First-principles data

Compound; Space group; System; Method; Remark; Specific surface energy [J m-2]
NbP; I41md; (100) surface, 6.7 Å film; rev-vdW-DF2; doubtful: it includes the strain energy of another functional's geometry; 2.87
VNbSe4; #65; (100) facet, 8.7 Å thick; DFT (LDA); doubtful: it includes the strain energy of another functional's geometry; 0.54
MgV2O6 (magnesium metavanadate); #12; (010) facet, 5.2 Å thick; PET-OMAD-S (machine-learned potential); -; 0.43
AgAl5; #12; (100) facet, 14.0 Å thick; EAM (force field); -; 0.98
Al3P2As; #44; (010) facet, 17.6 Å thick; MACE-MPA-0 (machine-learned potential); -; 0.87
ordered Ta0.5Nb0.5Al3; #12; (010) facet, 9.6 Å thick; optB88-vdW; doubtful: it includes the strain energy of another functional's geometry; 2.03
CoNiAl2; P21; (100) surface, 13.7 Å film; DFT-r2SCAN; doubtful: it includes the strain energy of another functional's geometry; 2.00
orthorhombic TiNiSi; Pnma; (100) surface, 12.2 Å film; DFT (LDA); doubtful: it includes the strain energy of another functional's geometry; 3.12